SiN [Pnnm], at 8 GPa by LDA -> average volume per atom 11.4 Å³ per atom
Li2SOH2 [Pm] by r2SCAN -> average volume per atom 11.7 Å³ per atom
U2Co3Si [P63/mmc], +2.4% biaxial strain in the (0001) plane by r2SCAN (remark: doubtful) -> average volume per atom 14.5 Å³ per atom
Hf2Ti2MoIr3 [I-4m2], +1% biaxial strain in the (001) plane by PET-MAD-S 1.6 (machine-learned potential) -> average volume per atom 16.5 Å³ per atom
Mg4Sn3 [Immm], at 0.5 GPa by PBEsol -> average volume per atom 22.8 Å³ per atom
ordered Si0.75Ge0.25O2 [Immm] by PBEsol -> average volume per atom 8.2 Å³ per atom
AuAlTi2O6 [P4/mmm], at 12 GPa by PBEsol -> average volume per atom 10.3 Å³ per atom
BaPbAl4S8 [P422] by PBEsol -> average volume per atom 23.6 Å³ per atom
trirutile-type MgBi2O6 by SevenNet-l3i5 (machine-learned potential) -> average volume per atom 13.4 Å³ per atom
In2SnSe3 [P21/m] by SCAN+rVV10 -> average volume per atom 26.5 Å³ per atom
ZnGa3 [P4/mmm], +1.5% uniaxial strain along [110] by r2SCAN -> average volume per atom 17.0 Å³ per atom
Si2C3 [R3m] by GFN1-xTB (tight binding) (remark: doubtful: it relaxed to a cell whose proportions differ from the given one's by over 8%) -> average volume per atom 10.5 Å³ per atom
Ti2W2Co2NiPt [Cmmm], -0.5% biaxial strain in the (001) plane by PBEsol -> average volume per atom 13.2 Å³ per atom
Pd3Se4 [C2/m], -1% uniaxial strain along [100] by PET-MAD-S 1.6 (machine-learned potential) -> average volume per atom 19.7 Å³ per atom
KBaSb [P-62m] by MS2 -> average volume per atom 40.7 Å³ per atom
Sc4P3S [Cmmm], +1.6% biaxial strain in the (100) plane by r2SCAN -> average volume per atom 18.9 Å³ per atom